Calculated properties

At the harmonic transition-state theory on optB88-vdW//rev-vdW-DF2 level, the surface reaction MoCl₅_ads → MoCl₄_ads + Cl_ads on Mo(110) with 8.0 × 10¹⁴ cm⁻² of preadsorbed Cl (cell cross-section 1.12 nm^2) (remark: the same calculation in rev-vdW-DF2 missed its lab check on clean surfaces' barriers; the barrier may be too high, as the path starts above the reactants' lowest state; the layer rearranges into a higher form than its reference, and a lower one may exist; the barrier may be too low, as DFT didn't follow the whole path; any barrier to entering the layer is left out) shows a log10(reaction probability per collision from the gas) at 300 °C, site blocking by the layer ignored of -0.3. At the harmonic transition-state theory on r2SCAN+rVV10//rev-vdW-DF2 level, the reaction H2* → 2 H* on Ru(10-15) precovered with 5.9 C2H5 per nm² (1.35 nm² cell) (remark: the same calculation in rev-vdW-DF2 missed its lab check on clean surfaces' barriers; the barrier may be too high, as the path starts above the reactants' lowest state; counts from the reactant's rearranged layer; the top may be too high, as its layer is in a higher form than the reactant's; the search may have missed a lower arrangement of the layer) shows a log10(reaction probability per collision from the gas) at 300 °C, site blocking by the layer ignored of -3.2.